| Compound | Case | Functional | Remark | τ_max for interlayer sliding [MPa] |
|---|---|---|---|---|
| bilayer WS2 (0° twist, sliding from AbA BcB to AbA CaC) | under a vertical pressure of 4 GPa, sites lettered from the bottom, anions in capitals | rev-vdW-DF2 | not checked against measurements | 1202 |